DFT results

Sc6PtBi2 [P-62m]; r2SCAN meta-GGA; mean Bader charge (Sc): 1.33 e; mean Bader charge (Pt): -3.67 e; mean Bader charge (Bi): -2.17 e
tetragonal HfAgZn [P4/nmm]; r2SCAN meta-GGA; mean Bader charge (Ag): -0.22 e; mean Bader charge (Zn): -0.34 e
orthorhombic Ba2Mg5Zn5 [Pmmm]; r2SCAN meta-GGA; mean Bader charge (Ba): 1.07 e; mean Bader charge (Mg): 1.05 e; mean Bader charge (Zn): -1.48 e
tetragonal Sr2MnCu3As4 [P-4m2]; r2SCAN meta-GGA; mean Bader charge (Sr): 1.42 e; mean Bader charge (Mn): 0.77 e; mean Bader charge (Cu): 0.05 e; mean Bader charge (As): -0.94 e
hexagonal EuCuP [P63/mmc]; r2SCAN meta-GGA; mean Bader charge (Eu): 1.38 e; mean Bader charge (Cu): -0.11 e; mean Bader charge (P): -1.27 e
tetragonal Na6PbO5 [I4mm]; r2SCAN meta-GGA; mean Bader charge (Na): 0.84 e; mean Bader charge (Pb): 1.92 e; mean Bader charge (O): -1.40 e
Sc8AgTe3 [Pm]; r2SCAN meta-GGA; mean Bader charge (Sc): 0.97 e; mean Bader charge (Ag): -2.59 e; mean Bader charge (Te): -1.72 e
tetragonal TaNb2W3 [P4/mmm]; r2SCAN meta-GGA; mean Bader charge (Ta): 0.69 e; mean Bader charge (Nb): 0.68 e; mean Bader charge (W): -0.69 e